Calculated properties

- Ti6ZrMoC4 [R3m]: SOGGA density of states within about 0.4 eV of the Fermi level 0.666 states/eV per atom
- NaRhSe2 [R-3m, rhombohedral]: PET-MAD-S 1.6 (machine-learned potential) lowest optical phonon at the zone centre (negative if imaginary) 127.3 cm⁻¹